Simulation summary

amorphous Ga-Zn oxide (Ga:Zn = 1:1), O atom (bonded to 2 Ga and 1 Zn; 3.46 Å from the defect) at interstitial H (charge -1; as a hydroxyl; nearest metals Ga at 2.3 Å, Zn at 2.5 Å, Zn at 2.8 Å, Zn at 2.9 Å and Zn at 3.0 Å); DFT-r2SCAN (remark: such values missed their lab check; a learned potential made the glass; metals trap two of the electrons, and in HSE06 such forms are almost never as stable as charge +1; includes a lasting rearrangement of the glass; the sign means little, as η is near 1); quadrupole coupling C_Q of ¹⁷O: 4.40 MHz; field-gradient asymmetry η: 0.92
reduced-density amorphous InGaZnO4 (ρ = 5.24 g cm⁻³), O atom (bonded to 1 In, 1 Ga and 2 Zn; 2.61 Å from the defect) at an O vacancy holding one H (charge -1; as H on metal; the missing O was bonded to 2 Ga and 1 Zn; nearest metals Ga at 1.4 Å, Ga at 1.4 Å, Zn at 1.9 Å, Ga at 3.8 Å and In at 3.8 Å); DFT-r2SCAN (remark: such values missed their lab check; a learned potential made the glass; metals trap two of the electrons, and in HSE06 such forms are almost never as stable as charge +1); quadrupole coupling C_Q of ¹⁷O: 2.44 MHz; field-gradient asymmetry η: 0.29
indium zinc oxide (amorphous, 1 In per 3 Zn), O atom (bonded to 1 In and 3 Zn at 1.92 to 2.20 Å) (the higher in coupling of 2 such), defect-free, melt-quenched sample 3; LAK on r²SCAN geometries (remark: such values missed their lab check; a learned potential made the glass); quadrupole coupling C_Q of ¹⁷O: 2.51 MHz
In-Ga-Zn oxide (amorphous, 1:3:6 metal atomic ratio), O atom (bonded to 1 Ga and 2 Zn; 3.93 Å from the defect) at an O vacancy holding one H (charge -1; as H on metal; the missing O was bonded to 1 Ga and 2 Zn; nearest metals Ga at 1.5 Å, Zn at 1.7 Å, Zn at 1.8 Å, Zn at 2.7 Å and Ga at 3.3 Å); HSE06 on r²SCAN geometries (remark: such values missed their lab check; a learned potential made the glass; metals trap two of the electrons, and in HSE06 such forms are almost never as stable as charge +1); quadrupole coupling C_Q of ¹⁷O: 5.80 MHz
In-Ga-Zn oxide (amorphous, 4:1:1 metal atomic ratio), O atom (bonded to 2 In, 1 Ga and 1 Zn; 3.49 Å from the defect) at an O vacancy (charge +2; the missing O was bonded to 3 In and 1 Zn; nearest metals In at 2.3 Å, In at 2.4 Å, In at 2.4 Å, Zn at 2.7 Å and Ga at 3.6 Å); LAK on r²SCAN geometries (remark: such values missed their lab check; a learned potential made the glass; includes a lasting rearrangement of the glass); quadrupole coupling C_Q of ¹⁷O: 1.17 MHz
In-Ga-Zn oxide (amorphous, 1:1:2 metal atomic ratio), O atom (bonded to 2 In and 2 Zn at 2.01 to 2.31 Å), defect-free, melt-quenched sample 4; HSE06 on r²SCAN geometries (remark: such values missed their lab check; a learned potential made the glass; the sign means little, as η is near 1); quadrupole coupling C_Q of ¹⁷O: -3.08 MHz
indium gallium oxide (amorphous, 1 In per 1 Ga), O atom (bonded to 1 In and 2 Ga at 1.86 to 2.07 Å), defect-free, melt-quenched sample 1; HSE06 on r²SCAN geometries (remark: such values missed their lab check; a learned potential made the glass); quadrupole coupling C_Q of ¹⁷O: 5.94 MHz
In-Ga-Zn oxide (amorphous, 1:1:4 metal atomic ratio), O atom (bonded to 1 In and 3 Zn; 2.54 Å from the defect) at interstitial H (charge -1; as H on metal; nearest metals Zn at 1.7 Å, In at 2.0 Å, Zn at 2.4 Å, Zn at 3.1 Å and Ga at 3.3 Å); LAK on r²SCAN geometries (remark: such values missed their lab check; a learned potential made the glass; usually not the lowest form at this charge); quadrupole coupling C_Q of ¹⁷O: 2.36 MHz
In-Ga-Zn oxide (amorphous, 3:1:2 metal atomic ratio), O atom (bonded to 3 In and 1 Zn at 2.00 to 2.27 Å), defect-free, melt-quenched sample 1; HSE06 on r²SCAN geometries (remark: such values missed their lab check; a learned potential made the glass); quadrupole coupling C_Q of ¹⁷O: -1.88 MHz
In-Ga-Zn oxide (amorphous, 1:3:2 metal atomic ratio), O atom (bonded to 3 Ga at 1.85 to 1.94 Å), defect-free, melt-quenched sample 5; DFT-r2SCAN (remark: such values missed their lab check; a learned potential made the glass); quadrupole coupling C_Q of ¹⁷O: 5.03 MHz; field-gradient asymmetry η: 0.26
indium gallium oxide (amorphous, 2 In per 1 Ga), O atom (bonded to 2 In and 2 Ga at 1.89 to 2.23 Å), defect-free, melt-quenched sample 2; DFT-r2SCAN (remark: such values missed their lab check; a learned potential made the glass); quadrupole coupling C_Q of ¹⁷O: -1.56 MHz; field-gradient asymmetry η: 0.63
In-Ga-Zn oxide (amorphous, 2:3:1 metal atomic ratio), O atom (bonded to 3 Ga; 3.54 Å from the defect) at an O vacancy (charge +2; the missing O was bonded to 1 In, 1 Ga and 1 Zn; nearest metals In at 2.8 Å, Zn at 2.9 Å, Ga at 3.1 Å, In at 3.3 Å and Ga at 3.5 Å); HSE06 on r²SCAN geometries (remark: such values missed their lab check; a learned potential made the glass; includes a lasting rearrangement of the glass); quadrupole coupling C_Q of ¹⁷O: 5.84 MHz
indium gallium oxide (amorphous, 3 In per 1 Ga), O atom (bonded to 1 In and 2 Ga; to 2 In and 2 Ga without the defect; 2.85 Å from the defect) at interstitial H (charge -1; as H on metal; nearest metals Ga at 1.5 Å, In at 2.3 Å, In at 2.5 Å, In at 3.3 Å and Ga at 3.4 Å); DFT-r2SCAN (remark: such values missed their lab check; a learned potential made the glass; usually not the lowest form at this charge; includes a lasting rearrangement of the glass); quadrupole coupling C_Q of ¹⁷O: 4.61 MHz; field-gradient asymmetry η: 0.49
In-Ga-Zn oxide (amorphous, 1:4:1 metal atomic ratio), O atom (bonded to 3 Ga at 1.83 to 1.96 Å), defect-free, melt-quenched sample 2; DFT-r2SCAN (remark: such values missed their lab check; a learned potential made the glass); quadrupole coupling C_Q of ¹⁷O: 5.17 MHz; field-gradient asymmetry η: 0.66
In-Ga-Zn oxide (amorphous, 5:1:6 metal atomic ratio), O atom (bonded to 1 In, 1 Ga and 2 Zn; 3.71 Å from the defect) at an O vacancy (charge 0; the missing O was bonded to 2 In and 2 Zn; nearest metals In at 1.6 Å, Zn at 1.8 Å, Zn at 2.1 Å, In at 2.3 Å and Ga at 3.7 Å); DFT-r2SCAN (remark: such values missed their lab check; a learned potential made the glass); quadrupole coupling C_Q of ¹⁷O: 3.59 MHz; field-gradient asymmetry η: 0.37
indium gallium oxide (amorphous, 1 In per 2 Ga), O atom (bonded to 2 In and 2 Ga at 1.89 to 2.24 Å), defect-free, melt-quenched sample 1; DFT-r2SCAN (remark: such values missed their lab check; a learned potential made the glass); quadrupole coupling C_Q of ¹⁷O: 3.10 MHz; field-gradient asymmetry η: 0.46